* HfO2:Gd (Pca2₁, 6.25% cation-site substitution, 1.56% of O sites vacant for charge balance), (001) film at +2% biaxial strain, one quasi-random Hf30Gd2O63 cell, uniform polarization reversal with oxygen crossing the cation planes, through Pbcm: r2SCAN+rVV10 average displacement of the anions with respect to the cations 0.728 Å, path-averaged Z* per anion -2.09 e